According to r²SCAN, an N vacancy near the interface of SiO2 on Si3N4 (model 2) (within a-Si3N4, 6.3 Å beyond interface 2, first shell of 3 Si) (remark: one site in one model; shallow levels aren't counted; its rebonding leaves an atom further out short of a bond; the defect moves or rebonds away from this site) has a most stable defect charge state with the Fermi energy at the amorphous Si3N4 valence-band edge of 3 e and a q(EF = E_CBM), a-Si3N4 of -3 e.